Computed values

| compound | space group | case | experiment | method | result |
|---|---|---|---|---|---|
| SnSSe | F-43m, #216 | S-site Br, 1/16 substitution | - | r2SCAN | lattice constant a 10.71 Å; average distance from the dopant site to its 3 nearest neighbors 2.912 Å; volumetric strain based on volume per atom 0.347 % |
| Ba2WO5 | Pnma | Ce substituting for Ba (site 1 of 2), 1 in 8 | - | PBEsol | lattice constant a 7.361 Å; length of lattice vector b 5.690 Å; unit-cell parameter c 11.21 Å; average distance from the dopant site to its 10 nearest neighbors 2.703 Å; volumetric strain based on volume per atom -1.974 % |
| Ga2Al2PAs3 | Amm2, #38 | - | - | r2SCAN | lattice constant a 3.975 Å; length of lattice vector b 7.957 Å; unit-cell parameter c 11.23 Å |
| W2SnS4Se2 | P1, #1 | S-site Cl (site 4 of 4), 1/16 substitution | - | r2SCAN+rVV10 | lattice constant a 3.338 Å; length of lattice vector b 6.544 Å; unit-cell parameter c 9.182 Å; volumetric strain based on volume per atom 1.686 % |
| strontium metasilicate | Pm-3m, #221 | Sr-site Zr, 1/8 substitution | - | PBEsol | lattice constant a 3.657 Å; average distance from the dopant site to its 12 nearest neighbors 2.540 Å; volumetric strain based on volume per atom 0.448 % |
| sulfuric anhydride | P2_1/c, #14 | S-site Ni, 1/8 substitution | - | r2SCAN+rVV10 | lattice constant a 6.045 Å; length of lattice vector b 4.099 Å; unit-cell parameter c 8.786 Å; average distance from the dopant site to its 2 nearest neighbors 1.610 Å; volumetric strain based on volume per atom 0.563 % |
| LiEuH3 | Pm-3m, #221 | - | a = 3.796 Å (inverse perovskite, X-ray diffraction) | PBEsol | lattice constant a 3.653 Å |
| NiAs-type nickel polonide | - | - | a = 3.973 Å (NiAs type) | r2SCAN | lattice constant a 4.165 Å; unit-cell parameter c 5.375 Å |
| Ti5NbAl6 | Immm, #71 | - | - | r2SCAN | lattice constant a 3.972 Å; length of lattice vector b 8.165 Å; unit-cell parameter c 11.94 Å |
| TaCo4Cu | F-43m, #216 | - | - | r2SCAN | lattice constant a 6.615 Å |
| cubic boron arsenide | - | B-site Mn, 1/27 substitution | - | r2SCAN | lattice constant a 4.820 Å; average distance from the dopant site to its 4 nearest neighbors 2.297 Å; volumetric strain based on volume per atom 2.264 % |
| Sr2IrNiGa4 | Pm, #6 | - | - | r2SCAN | lattice constant a 4.110 Å; length of lattice vector b 7.208 Å; unit-cell parameter c 5.977 Å; mass density 7.039 g/cc; average nearest-neighbor distance 2.613 Å; mean bond length at the Ni site for 6-fold coordination 2.470 Å |